Calculated properties

Calculations on gaseous Al(acac)3 (name: tris(acetylacetonato)aluminium) with G0W0@ωB97X-D3(BJ)//ωB97X-D3(BJ) (remark: not checked against measurements) yield a binding energy of occupied level 8 counted down from the HOMO, degenerate levels counted once of 12.8 eV, a binding energy of occupied level 9 counted down from the HOMO, degenerate levels counted once of 13.4 eV, a binding energy of occupied level 10 counted down from the HOMO, degenerate levels counted once of 13.7 eV, a binding energy of occupied level 11 counted down from the HOMO, degenerate levels counted once of 14.2 eV, a binding energy of occupied level 12 counted down from the HOMO, degenerate levels counted once of 14.3 eV and a binding energy of occupied level 13 counted down from the HOMO, degenerate levels counted once of 14.4 eV. With r2SCAN ΔSCF on r2SCAN+rVV10 geometries, we obtain for a surface Al atom (bonded to 3 N, and to N of the adsorbate; 1.7 Å below the adsorbate-free surface's top heavy atom) beside intact adsorbed pyridine on AlN(0001), with three F for every four top Al atoms (coverage 1.00 per nm²) (remark: its lab check passed, but had no case like this; the slab has an unscreened polarization field; the slab's own field lowers the top's lines by roughly 0.55 eV against the substrate's; a bond of the surface opens) an Al 2p3/2 chemical shift referenced to the substrate's own Al 2p3/2 line of 0.01 eV and an initial-state contribution to the Al 2p3/2 core-level shift relative to the substrate peak of -0.11 eV.